We ran r2SCAN+U on CrTaO₄ (chromium tantalate) (P2₁/c, #14) and found that its single-crystal elastic constant C46 is -51.7 GPa.
We ran r²SCAN on Hf₃SnC₂ (P6₃/mmc, #194) and found that its single-crystal elastic constant C11 is 339 GPa, its single-crystal elastic constant C12 is 86.7 GPa, its single-crystal elastic constant C13 is 91.7 GPa, its single-crystal elastic constant C33 is 314 GPa and its single-crystal elastic constant C44 is 115 GPa.
We ran r²SCAN on ScRuRhSb (F4̄3m, #216) and found that its single-crystal elastic constant C11 is 227 GPa, its single-crystal elastic constant C12 is 156 GPa and its single-crystal elastic constant C44 is 86.8 GPa.
We ran r²SCAN on V₅Ni₄Pt (P4/mmm, #123) and found that its single-crystal elastic constant C11 is 372 GPa, its single-crystal elastic constant C12 is 71.4 GPa, its single-crystal elastic constant C13 is 157 GPa, its single-crystal elastic constant C33 is 348 GPa, its single-crystal elastic constant C44 is 137 GPa and its single-crystal elastic constant C66 is 37.3 GPa.
When ZnGeO3 (C2/c) is calculated with r²SCAN, the single-crystal elastic constant C11 is 195 GPa, the single-crystal elastic constant C12 is 70.1 GPa, the single-crystal elastic constant C13 is 73.0 GPa, the single-crystal elastic constant C22 is 167 GPa, the single-crystal elastic constant C23 is 105 GPa and the single-crystal elastic constant C33 is 247 GPa.
When TmPdZn (Pnma, #62) is calculated with r²SCAN, the single-crystal elastic constant C44 is 53.3 GPa, the single-crystal elastic constant C55 is 28.4 GPa and the single-crystal elastic constant C66 is 44.6 GPa.
When Na6MnS4 (P63mc) is calculated with r²SCAN, the single-crystal elastic constant C11 is 55.6 GPa, the single-crystal elastic constant C12 is 29.6 GPa, the single-crystal elastic constant C13 is 19.4 GPa, the single-crystal elastic constant C33 is 52.1 GPa and the single-crystal elastic constant C44 is 14.6 GPa.
We ran r²SCAN on Sc2Mg2Ti (I4/mmm) and found that its single-crystal elastic constant C11 is 110 GPa, its single-crystal elastic constant C12 is 1.8 GPa, its single-crystal elastic constant C13 is 47.4 GPa, its single-crystal elastic constant C33 is 68.6 GPa, its single-crystal elastic constant C44 is 62.9 GPa and its single-crystal elastic constant C66 is 17.2 GPa.
We ran r²SCAN on Sc₂Zr₂N₃ (C2/m, #12) and found that its single-crystal elastic constant C44 is 133 GPa, its single-crystal elastic constant C55 is 110 GPa, its single-crystal elastic constant C66 is 96.0 GPa, its single-crystal elastic constant C15 is 38.3 GPa, its single-crystal elastic constant C25 is -1.1 GPa and its single-crystal elastic constant C35 is 7.2 GPa.
We ran r²SCAN on Ti6IrN (P-1) and found that its single-crystal elastic constant C44 is 97.3 GPa, its single-crystal elastic constant C55 is 80.9 GPa, its single-crystal elastic constant C66 is 57.5 GPa, its single-crystal elastic constant C14 is 0.5 GPa, its single-crystal elastic constant C15 is 10.6 GPa and its single-crystal elastic constant C16 is 14.0 GPa.
We ran r²SCAN on NiC2N4H2 (Pnnm) and found that its single-crystal elastic constant C11 is 55.7 GPa, its single-crystal elastic constant C12 is 37.2 GPa, its single-crystal elastic constant C13 is 10.9 GPa, its single-crystal elastic constant C22 is 68.4 GPa, its single-crystal elastic constant C23 is 9.8 GPa and its single-crystal elastic constant C33 is 83.5 GPa.
When Ba₂Ag₂SeS₂ (C2/m, #12) is calculated with r2SCAN+rVV10, the single-crystal elastic constant C11 is 67.1 GPa, the single-crystal elastic constant C12 is 37.4 GPa, the single-crystal elastic constant C13 is 33.6 GPa, the single-crystal elastic constant C22 is 98.2 GPa, the single-crystal elastic constant C23 is 23.1 GPa and the single-crystal elastic constant C33 is 75.9 GPa.
We ran r²SCAN on TiNi₂Al₃ (P4/mmm, #123) and found that its single-crystal elastic constant C11 is 226 GPa, its single-crystal elastic constant C12 is 115 GPa, its single-crystal elastic constant C13 is 117 GPa, its single-crystal elastic constant C33 is 202 GPa, its single-crystal elastic constant C44 is 132 GPa and its single-crystal elastic constant C66 is 105 GPa.
We ran r2SCAN+rVV10 on BaAs₂F₈ (C2/m, #12) and found that its single-crystal elastic constant C44 is 7.2 GPa, its single-crystal elastic constant C55 is 16.6 GPa, its single-crystal elastic constant C66 is 11.3 GPa, its single-crystal elastic constant C15 is 2.7 GPa, its single-crystal elastic constant C25 is -8.4 GPa and its single-crystal elastic constant C35 is 4.5 GPa.
When TiNb₂Mo₅ (I4/mmm, #139) is calculated with r²SCAN, the single-crystal elastic constant C11 is 387 GPa, the single-crystal elastic constant C12 is 149 GPa, the single-crystal elastic constant C13 is 149 GPa, the single-crystal elastic constant C33 is 385 GPa, the single-crystal elastic constant C44 is 53.1 GPa and the single-crystal elastic constant C66 is 55.2 GPa.
We ran r²SCAN on MoRh₂Pt₄ (C2/m, #12) and found that its single-crystal elastic constant C46 is 4.6 GPa.